reaction MoO2(acac)2(g) + 1/2 CH3OH(g) → Mo(s) + 4 CH3CHO(g) + 5/2 CO(g), acac: acetylacetonate by rev-vdW-DF2 (remark: this method missed its lab check, putting depositions too far uphill) → electronic reaction energy 6.21 eV, reaction free energy with each gas at 1 bar (200 °C) 1.73 eV, reaction free energy with each gas at 1 bar (300 °C) 0.90 eV, reaction free energy with each gas at 1 bar (400 °C) 0.07 eV
reaction Co(CO)3(NO)(g) + 2 SiH3N(CH3)2(g) → CoSi2(s) + CH3NCH2(g) + HCN(g) + 4 CO(g) + 6 H2(g) + 1/2 N2(g) by optB88-vdW//rev-vdW-DF2 (remark: this method missed its lab check, putting depositions too far uphill) → electronic reaction energy 4.59 eV, reaction free energy with each gas at 1 bar (200 °C) -2.32 eV, reaction free energy with each gas at 1 bar (300 °C) -3.52 eV, reaction free energy with each gas at 1 bar (400 °C) -4.73 eV
reaction 3 [AlCl3]2(g) + 1/2 [ScI3]2(g) + 6 H2(g) → Al3Sc(s) + 3 AlCl2I(g) + 12 HCl(g) by optB88-vdW//rev-vdW-DF2 (remark: this method missed its lab check, putting depositions too far uphill) → electronic reaction energy 17.33 eV, reaction free energy with each gas at 1 bar (200 °C) 13.11 eV, reaction free energy with each gas at 1 bar (300 °C) 12.26 eV, reaction free energy with each gas at 1 bar (400 °C) 11.43 eV
reaction Rh(C2H4)2(acac)(g) + 8 N2O(g) → Rh(s) + 2 C2H4(g) + 5 CO2(g) + 7/2 H2(g) + 8 N2(g), acac: acetylacetonate by r2SCAN+rVV10//rev-vdW-DF2 (remark: this method missed its lab check, putting depositions too far uphill) → electronic reaction energy -17.47 eV, reaction free energy with each gas at 1 bar (200 °C) -24.94 eV, reaction free energy with each gas at 1 bar (300 °C) -26.26 eV, reaction free energy with each gas at 1 bar (400 °C) -27.59 eV
reaction 2 Ni(Me-amd)2(g) + SiH3CH3(g) → Ni2Si(s) + 2 HMe-amd(g) + 2 CH3NCCH2(g) + 2 CH2NH(g) + 3/2 H2(g) + CH3(g), HMe-amd: N,N'-dimethylacetamidine, Me-amd: N,N'-dimethylacetamidinate by r2SCAN+rVV10//rev-vdW-DF2 (remark: this method missed its lab check, putting depositions too far uphill) → electronic reaction energy 3.96 eV, reaction free energy with each gas at 1 bar (200 °C) -0.51 eV, reaction free energy with each gas at 1 bar (300 °C) -1.34 eV, reaction free energy with each gas at 1 bar (400 °C) -2.18 eV
reaction Ru(CH2CHCHCH2)(PhEt)(g) + 12 NH3(g) → Ru(s) + 12 HCN(g) + 20 H2(g), PhEt: ethylbenzene by r2SCAN+rVV10//rev-vdW-DF2 (remark: this method missed its lab check, putting depositions too far uphill) → electronic reaction energy 28.42 eV, reaction free energy with each gas at 1 bar (200 °C) 11.63 eV, reaction free energy with each gas at 1 bar (300 °C) 9.09 eV, reaction free energy with each gas at 1 bar (400 °C) 6.50 eV
reaction 3 Ir(s) + SiH4(g) → Ir3Si(s) + 2 H2(g) by optB88-vdW//rev-vdW-DF2 (remark: not checked against measurements) → electronic reaction energy -1.45 eV, reaction free energy with each gas at 1 bar (200 °C) -1.97 eV, reaction free energy with each gas at 1 bar (300 °C) -2.06 eV, reaction free energy with each gas at 1 bar (400 °C) -2.16 eV
reaction Co(acac)3(g) + AlI3(g) + 15/2 H2(g) → CoAl(s) + 6 CO(g) + 3/2 I2(g) + 9 CH4(g), acac: acetylacetonate by rev-vdW-DF2 (remark: this method missed its lab check, putting depositions too far uphill) → electronic reaction energy 2.07 eV, reaction free energy with each gas at 1 bar (200 °C) -3.25 eV, reaction free energy with each gas at 1 bar (300 °C) -4.43 eV, reaction free energy with each gas at 1 bar (400 °C) -5.56 eV
reaction Ir(acac)3(g) + 3/2 SiH(CH3)3(g) → Ir(s) + 3/2 SiH3OC(CH3)(CHC(CH3)(O))(g) + 3/2 Hacac(g) + 9/4 C2H4(g), Hacac: acetylacetone (enol), acac: acetylacetonate by r2SCAN+rVV10//rev-vdW-DF2 (remark: this method missed its lab check, putting depositions too far uphill) → electronic reaction energy 3.25 eV, reaction free energy with each gas at 1 bar (200 °C) 0.71 eV, reaction free energy with each gas at 1 bar (300 °C) 0.25 eV, reaction free energy with each gas at 1 bar (400 °C) -0.20 eV
reaction 8 Al(CH3CH(CH2)CH3)3(g) + Ta(CH3)3Cl2(g) → Al3Ta(s) + 3 Al(CH3CH(CH2)CH3)2(CH3)(g) + 2 Al(CH3CH(CH2)CH3)2Cl(g) + 14 CH3C(CH2)CH3(g) + 7 H2(g) by RPBE//rev-vdW-DF2 (remark: this method missed its lab check, putting depositions too far uphill) → electronic reaction energy 3.81 eV, reaction free energy with each gas at 1 bar (200 °C) -10.41 eV, reaction free energy with each gas at 1 bar (300 °C) -12.94 eV, reaction free energy with each gas at 1 bar (400 °C) -15.49 eV
reaction Pt(CH3)2(cod)(g) + SiCl4(g) → PtSi(s) + 2 CH2CHCCH(g) + 2 CH3(g) + 4 HCl(g), cod: 1,5-cyclooctadiene by RPBE//rev-vdW-DF2 (remark: this method missed its lab check, putting depositions too far uphill) → electronic reaction energy 9.19 eV, reaction free energy with each gas at 1 bar (200 °C) 3.48 eV, reaction free energy with each gas at 1 bar (300 °C) 2.46 eV, reaction free energy with each gas at 1 bar (400 °C) 1.44 eV
reaction Nb(N(CH3)2)5(g) + Si2Cl6(g) + 1/2 H2(g) → NbSi2(s) + 5 HCN(g) + 5 CH4(g) + 6 HCl(g) by r2SCAN+rVV10//rev-vdW-DF2 (remark: this method missed its lab check, putting depositions too far uphill) → electronic reaction energy 10.69 eV, reaction free energy with each gas at 1 bar (200 °C) -0.05 eV, reaction free energy with each gas at 1 bar (300 °C) -2.01 eV, reaction free energy with each gas at 1 bar (400 °C) -3.97 eV
reaction Ru(CO)5(gas) + 6 Al(CH3)3(gas) ⟶ RuAl6(solid) + 5 CO(gas) + 18 CH3(gas) by RPBE//rev-vdW-DF2 (remark: this method missed its lab check, putting depositions too far uphill) → electronic reaction energy 31.02 eV, reaction free energy with each gas at 1 bar (200 °C) 19.18 eV, reaction free energy with each gas at 1 bar (300 °C) 17.08 eV, reaction free energy with each gas at 1 bar (400 °C) 15.00 eV
the reaction 3 Ni(EtCp)2(g) + AlCl3(g) → Ni3Al(s) + 6 cyclo[C(CHCH3)CHCHCHCH](g) + 3/2 H2(g) + 3 HCl(g) by optB88-vdW//rev-vdW-DF2 (remark: this method missed its lab check, putting depositions too far uphill) → electronic reaction energy 5.66 eV, reaction free energy with each gas at 1 bar (200 °C) 0.27 eV, reaction free energy with each gas at 1 bar (300 °C) -0.67 eV, reaction free energy with each gas at 1 bar (400 °C) -1.62 eV
reaction [RuCl2(CO)3]2(g) + 5 SiH4(g) → Ru2Si3(s) + 2 SiCl2(g) + 6 CO(g) + 10 H2(g) by r2SCAN+rVV10//rev-vdW-DF2 (remark: this method missed its lab check, putting depositions too far uphill) → electronic reaction energy 3.45 eV, reaction free energy with each gas at 1 bar (200 °C) -4.80 eV, reaction free energy with each gas at 1 bar (300 °C) -6.35 eV, reaction free energy with each gas at 1 bar (400 °C) -7.91 eV
the reaction 4/3 Al(N(CH3)2)3(g) + 1/2 [RhCl(CO)2]2(g) → RhAl(s) + 1/3 AlCl3(g) + 4 CH3NCH2(g) + 2 CO(g) + 2 H2(g) by optB88-vdW//rev-vdW-DF2 (remark: this method missed its lab check, putting depositions too far uphill) → electronic reaction energy 4.41 eV, reaction free energy with each gas at 1 bar (200 °C) -0.98 eV, reaction free energy with each gas at 1 bar (300 °C) -1.93 eV, reaction free energy with each gas at 1 bar (400 °C) -2.88 eV
reaction Ir(CH2CHCHCH2)Cp(g) → Ir(s) + 25/4 C(s) + 11/4 CH4(g) by optB88-vdW//rev-vdW-DF2 (remark: this method missed its lab check, putting depositions too far uphill) → electronic reaction energy -5.38 eV, reaction free energy with each gas at 1 bar (200 °C) -6.36 eV, reaction free energy with each gas at 1 bar (300 °C) -6.55 eV, reaction free energy with each gas at 1 bar (400 °C) -6.72 eV
reaction 9/2 Mo(s) + CH3CH2I(g) → 2 Mo2C(s) + 1/2 MoI2(s) + 5/2 H2(g) by rev-vdW-DF2 (remark: not checked against measurements) → electronic reaction energy -1.21 eV, reaction free energy with each gas at 1 bar (200 °C) -2.32 eV, reaction free energy with each gas at 1 bar (300 °C) -2.45 eV, reaction free energy with each gas at 1 bar (400 °C) -2.58 eV
reaction 3 Al(CH3CH(CH2)CH3)3(g) + 4 Ti(CH3)Cl3(g) → Al3Ti(s) + 3 TiCl4(g) + 5/2 CH3CH(CH3)CH3(g) + 13/2 CH3C(CH2)CH3(g) + 4 CH4(g) by rev-vdW-DF2 (remark: this method missed its lab check, putting depositions too far uphill) → electronic reaction energy -1.55 eV, reaction free energy with each gas at 1 bar (200 °C) -7.56 eV, reaction free energy with each gas at 1 bar (300 °C) -8.74 eV, reaction free energy with each gas at 1 bar (400 °C) -9.90 eV
reaction Al(CH3CH(CH2)CH3)3(g) → 1/4 Al4C3(s) + 9/2 C(s) + 27/4 CH4(g) by r2SCAN+rVV10//rev-vdW-DF2 (remark: this method missed its lab check, putting depositions too far uphill) → electronic reaction energy -3.08 eV, reaction free energy with each gas at 1 bar (200 °C) -6.95 eV, reaction free energy with each gas at 1 bar (300 °C) -7.65 eV, reaction free energy with each gas at 1 bar (400 °C) -8.34 eV
reaction 8/7 MoSi2(s) + MoCl4(g) → 3/7 Mo5Si3(s) + SiCl4(g) by optB88-vdW//rev-vdW-DF2 (remark: this method missed its lab check, putting depositions too far uphill) → electronic reaction energy -2.17 eV, reaction free energy with each gas at 1 bar (200 °C) -2.00 eV, reaction free energy with each gas at 1 bar (300 °C) -1.96 eV, reaction free energy with each gas at 1 bar (400 °C) -1.93 eV
reaction 12/7 Ni2Si(s) + Ni(CH2CHCH2)2(g) → 1/7 Ni31Si12(s) + 7/2 C(s) + 5/2 CH4(g) by RPBE//rev-vdW-DF2 (remark: this method missed its lab check, putting depositions too far uphill) → electronic reaction energy -3.46 eV, reaction free energy with each gas at 1 bar (200 °C) -4.24 eV, reaction free energy with each gas at 1 bar (300 °C) -4.39 eV, reaction free energy with each gas at 1 bar (400 °C) -4.53 eV
the reaction 1/2 [RhCl(PF3)2]2(g) + SiHCl3(g) + 3/2 H2(g) → RhSi(s) + 2 PF3(g) + 4 HCl(g) by rev-vdW-DF2 (remark: this method missed its lab check, putting depositions too far uphill) → electronic reaction energy 1.68 eV, reaction free energy with each gas at 1 bar (200 °C) -0.66 eV, reaction free energy with each gas at 1 bar (300 °C) -1.11 eV, reaction free energy with each gas at 1 bar (400 °C) -1.56 eV
reaction Cu(acac)2(g) + 4 Al(C2H5)3(g) → CuAl2(s) + 2 Al(C2H5)2(acac)(g) + 8 C2H4(g) + 4 H2(g), acac: acetylacetonate by optB88-vdW//rev-vdW-DF2 (remark: this method missed its lab check, putting depositions too far uphill) → electronic reaction energy 1.39 eV, reaction free energy with each gas at 1 bar (200 °C) -4.94 eV, reaction free energy with each gas at 1 bar (300 °C) -6.03 eV, reaction free energy with each gas at 1 bar (400 °C) -7.12 eV